r²SCAN+U predicts that lithium cobalt ruthenium oxide (Li3Co2RuO6) [C2/m, no. 12] has a formation energy of -1.66 eV/atom. r2SCAN gives the Pr-Mg-Zn compound PrMgZn2 [Fm-3m, no. 225] a formation energy of -0.36 eV/atom. r²SCAN+rVV10 predicts that the K-Ba-Cd-Bi compound KBaCd3Bi4 [Cmc21, no. 36] has a magnetic moment of 0.00 μB/atom. r²SCAN+U with independent particles and HSE06's gap, at 589 nm predicts that sodium manganese fluoride (NaMnF3) [Fddd, no. 70] (gap: HSE06, wavelength: 589, thickness: 500) has a refractive index at 589 nm, if that lies below the direct gap of 1.39 and a birefringence at 589 nm, if that lies below the direct gap of 0.015. r2SCAN gives technetium oxide (TcO2) [P42/mnm, no. 136] a density of 6.50 g/cm³, a cohesive energy of 5.65 eV/atom and a states at Fermi level of 0.082 per eV per atom. In experiments on TcO2 (P21/c), the density is 6.9 g/cm³. PBE predicts that zirconium titanium silicide (Zr2TiSi6) [Cmcm, no. 63] has a formation energy of -0.62 eV/atom. r2SCAN gives potassium nickel arsenide (K2NiAs2) [Cmcm, no. 63] a theoretical least direct gap of 0.35 eV. PBE gives TiCrSi [P4/nmm] a density of 5.12 g/cm³, a cohesive energy of 5.18 eV/atom and a states at Fermi level of 0.91 per eV per atom. PBE gives barium aluminum telluride (BaAl2Te4) [Cccm, no. 66] a formation energy of -0.91 eV/atom. r²SCAN+U gives KFeGeO4 [P63] a formation energy of -1.89 eV/atom. r²SCAN+rVV10 predicts that Ti3C2O2 [R-3m, no. 166] has a magnetic moment of 0.00 μB/atom. r2SCAN predicts that iron iridium phosphide (Fe2IrP) [I-4, no. 82] has a magnetic moment of 1.37 μB/atom.